{"formula": "pristine Co(0001)", "case": "MoCl5 adsorbed on a full inhibitor layer of butylphosphonic acid (bound by BuPO3H2 → PC4H10O3* + ½ H2; 5.4 per nm²), less one molecule per cell,, cell footprint 1.47 nm², gas pressure set to 10 Pa", "xc": "transition-state theory on r2SCAN+rVV10", "remark": "not checked against measurements; each molecule is taken to wait as the bound ion; it binds more strongly between the inhibitors; the adsorbed precursor is ionized, so this holds only at about one per cell; with estimated vibrations", "log10 θ_eq of the intact molecule at 400 °C, neglecting reactions": -2.7}
{"formula": "pristine W(110)", "case": "HfCl4 adsorbed on a full inhibitor layer of benzoic acid (bound by PhCOOH → C7H5O2* + ½ H2; 2.0 per nm²), cell footprint 1.48 nm², gas pressure set to 10 Pa", "xc": "transition-state theory on rev-vdW-DF2//r2SCAN+rVV10", "remark": "not checked against measurements; the inhibitors move aside, over an unknown barrier; with estimated vibrations", "log10 θ_eq of the intact molecule at 250 °C, neglecting reactions": -8.2}
{"formula": "amorphous SiO2 with 4.1 OH per nm²", "case": "tricarbonyl(trimethylenemethane)ruthenium adsorbed on a full inhibitor layer of (dimethylamino)dimethyl(3,3,3-trifluoropropyl)silane (bound by SiMe2(C2H4CF3)(NMe2) + H* → SiC5H10F3* + C2H7N; 2.1 per nm²), 1.45 nm² cell, gas at 10 Pa", "xc": "transition-state theory on HSE06-D3(BJ)//r2SCAN+rVV10", "remark": "not checked against measurements; one patch of a glass that a learned potential made; the slab has a lower form; with estimated vibrations", "log10 θ_eq of the intact molecule at 250 °C, neglecting reactions": -9.0}
{"formula": "pristine Pt(111)", "case": "tetrakis(dimethylamido)hafnium adsorbed on a full inhibitor layer of butylphosphonic acid (bound by BuPO3H2 → PC4H10O3* + ½ H2; 4.8 per nm²), less one molecule per cell,, cell footprint 1.67 nm², gas pressure set to 10 Pa", "xc": "transition-state theory on rev-vdW-DF2//r2SCAN+rVV10", "remark": "not checked against measurements; the reference layer relaxed to a lower form; with estimated vibrations", "log10 θ_eq of the intact molecule at 250 °C, neglecting reactions": -7.3}
{"formula": "clean p(2×2)-reconstructed Si0.5Ge0.5(100) surface with asymmetric dimers", "case": "Si3H8 adsorbed, cell footprint 1.22 nm², gas pressure set to 10 Pa", "xc": "transition-state theory on HSE06-D3(BJ)//r2SCAN+rVV10", "remark": "not checked against measurements; one random arrangement of the alloy", "log10 θ_eq of the intact molecule at 250 °C, neglecting reactions": -3.6}
{"formula": "pristine Mo(110)", "case": "Mo(CO)6 adsorbed on a full inhibitor layer of N,N-dimethylaniline (bound by PhNMe2 → C8H10N* + ½ H2; 2.0 per nm²), less one molecule per cell,, cell footprint 1.54 nm², gas pressure set to 10 Pa", "xc": "transition-state theory on r2SCAN+rVV10", "remark": "not checked against measurements; the adsorbed molecule has taken so much charge that it has all but reacted; with estimated vibrations", "log10 θ_eq of the intact molecule at 250 °C, neglecting reactions": 0.0}
{"formula": "amorphous MoO3 with 4.1 OH per nm² (a model of molybdenum's native oxide)", "case": "H2 adsorbed on a full inhibitor layer of acetic acid (bound by AcOH + OH* → C2H3O2* + H2O; 4.1 per nm²), 1.46 nm² cell, gas at 10 Pa", "xc": "transition-state theory on optB88-vdW//r2SCAN+rVV10", "remark": "r2SCAN+rVV10 missed its lab check on layers' densities and losses; one patch of a glass that a learned potential made; the reference surface relaxed to a lower form", "log10 θ_eq of the intact molecule at 250 °C, neglecting reactions": -7.5}
{"formula": "clean TiN(100) surface", "case": "tricarbonyl(cycloheptatriene)molybdenum adsorbed on a full inhibitor layer of pyridine (bound by pyridine → C5H4N* + ½ H2; 4.5 per nm²), cell footprint 1.78 nm², gas pressure set to 10 Pa", "xc": "transition-state theory on optB88-vdW//r2SCAN+rVV10", "remark": "not checked against measurements; its electronic state is in doubt; with estimated vibrations", "log10 θ_eq of the intact molecule at 250 °C, neglecting reactions": -7.8}
{"formula": "hydroxylated m-HfO2(-111) (2.3 terminal OH/nm², 2.3 bridging OH/nm²)", "case": "HfCl4 adsorbed on a full inhibitor layer of butanethiol (bound by BuSH + OH* → C4H9S* + H2O; 3.8 per nm²), cell footprint 1.31 nm², gas pressure set to 10 Pa", "xc": "transition-state theory on HSE06-D3(BJ)//r2SCAN+rVV10", "remark": "not checked against measurements; it binds more strongly between the inhibitors; rates may be too high at low temperature; with estimated vibrations", "log10 θ_eq of the intact molecule at 250 °C, neglecting reactions": -2.4}
{"formula": "amorphous Al2O3 with 7.2 OH per nm²", "case": "H2O adsorbed on a full inhibitor layer of acetylacetone (enol) (bound by Hacac + OH* → C5H7O2* + H2O; 3.6 per nm²), 1.11 nm² cell, gas at 10 Pa", "xc": "transition-state theory on r2SCAN+rVV10", "remark": "this method missed its lab check on layers' densities and losses; one patch of a glass that a learned potential made; the slab has a lower form", "log10 θ_eq of the intact molecule at 250 °C, neglecting reactions": -3.9}
{"formula": "hydroxylated (0001) surface of hexagonal La2O3 with 10.0 OH groups per nm²", "case": "tricarbonyl(trimethylenemethane)ruthenium adsorbed, cell footprint 1.20 nm², gas pressure set to 10 Pa", "xc": "transition-state theory on r2SCAN+rVV10", "remark": "not checked against measurements; includes a rearrangement of the surface; the slab has a lower form; the surface has many forms, and lower ones may exist", "log10 θ_eq of the intact molecule at 250 °C, neglecting reactions": -6.7}
{"formula": "amorphous Ta2O5 with 4.7 OH per nm², carrying the product of O-H* + Mo(NMe2)4 → O-Mo(NMe2)3* + HNMe2 (with further changes of bonds)", "case": "H2 adsorbed, cell footprint 1.27 nm², gas pressure set to 10 Pa", "xc": "transition-state theory on ωB97M-V//r2SCAN+rVV10", "remark": "not checked against measurements; one patch of a glass that a learned potential made; the precursor's own reaction is doubtful; the slab has a lower form", "log10 θ_eq of the intact molecule at 250 °C, neglecting reactions": -7.7}
{"formula": "pristine Cu(111)", "case": "triethylaluminium adsorbed on a full inhibitor layer of aniline (bound by aniline → C6H6N* + ½ H2; 5.4 per nm²), less one molecule per cell,, cell footprint 1.48 nm², gas pressure set to 10 Pa", "xc": "transition-state theory on r2SCAN+rVV10", "remark": "not checked against measurements; with estimated vibrations", "log10 θ_eq of the intact molecule at 250 °C, neglecting reactions": -7.3}
{"formula": "amorphous Si2N2O substrate exposing 1.7 NH2, 3.4 OH and 3.4 NH sites per square nanometer", "case": "tricarbonyl(2,3-dimethylbutadiene)ruthenium adsorbed, cell footprint 1.18 nm², gas pressure set to 10 Pa", "xc": "transition-state theory on HSE06-D3(BJ)//r2SCAN+rVV10", "remark": "not checked against measurements; one patch of a glass that a learned potential made; the slab has a lower form", "log10 θ_eq of the intact molecule at 250 °C, neglecting reactions": -7.1}
{"formula": "pristine Ru(0001)", "case": "bis(ethylcyclopentadienyl)ruthenium adsorbed on a full inhibitor layer of octylphosphonic acid (bound by OctPO3H2 → PC8H18O3* + ½ H2; 5.7 per nm²), cell footprint 1.57 nm², gas pressure set to 10 Pa", "xc": "transition-state theory on r2SCAN+rVV10", "remark": "not checked against measurements; with estimated vibrations", "log10 θ_eq of the intact molecule at 250 °C, neglecting reactions": -10.7}
{"formula": "pristine Ta(110)", "case": "HfCl4 adsorbed on a full inhibitor layer of aniline (bound by aniline → C6H6N* + ½ H2; 2.4 per nm²), cell footprint 1.23 nm², gas pressure set to 10 Pa", "xc": "transition-state theory on r2SCAN+rVV10", "remark": "not checked against measurements; with estimated vibrations", "log10 θ_eq of the intact molecule at 250 °C, neglecting reactions": -4.8}